First-principles data

Calculations on a surface Hf atom (bonded to 3 O and 4 F, and to Cl of the adsorbate; 2.7 Å below the adsorbate-free surface's top heavy atom) beside intact adsorbed HCl on amorphous HfO2 with 6.7 F per nm² (coverage 0.84 per nm²) with r2SCAN+rVV10 (remark: one small patch, and a learned potential made the glass; the surface is metastable, as it has a lower form; at best metastable, as a reacted form is lower) yield a minimum bond distance r_min(Hf–O) of 1.98 Å, a maximum bond distance r_max(Hf–O) of 2.04 Å, a minimum bond distance r_min(Hf–F) of 2.18 Å, a maximum bond distance r_max(Hf–F) of 2.56 Å and a distance from surface Hf to the bonded Cl atom of the adsorbate of 2.84 Å.